DFT results

At the r²SCAN level, AuGdO3 (Pbcm) shows a hole effective mass along b of 1.2 mₑ, a c-axis hole effective mass of 1.4 mₑ and an effective mass of holes in the a direction of 11 mₑ. At the r²SCAN level, double perovskite O6SbScSr2 (P2_1/c) shows a hole effective mass along b of 2.3 mₑ, a hole mass 4° off the a-axis of 2.3 mₑ and a hole mass 4° off the ab-plane normal of 3.1 mₑ. According to r²SCAN, As4BeGe2Zn (I-4) has a hole effective mass mh* in the (001) plane of 0.33 mₑ and a c-axis hole effective mass of 0.35 mₑ. At the r2SCAN+U level, Co3MnNa3O8 (R-3m) shows a hole effective mass mh* in the (001) plane of 6.2 mₑ and a c-axis hole effective mass of 5.4 mₑ.